{"compound": "Pd2Co3Ge2Si3", "space_group": "Cmmm", "system": "same cell size and shape as Ru3Pd2Ge2Si3", "method": "AM05", "remark": "doubtful", "density of states within about 0.2 eV of the Fermi energy [states/eV per atom]": 0.753}
{"compound": "HfNb5CN5", "space_group": "P3m1", "method": "TPSS", "density of states within about 0.4 eV of the Fermi energy [states/eV per atom]": 0.388}
{"compound": "ZrSi3C2Ge2", "space_group": "R3m", "system": "at 8 GPa", "method": "GFN1-xTB (tight binding)", "density of states within about 0.2 eV of the Fermi energy [states/eV per atom]": 0.540}
{"compound": "NiCoV6", "space_group": "Pm-3", "method": "PBEsol", "volume per atom [A^3/atom]": 12.2}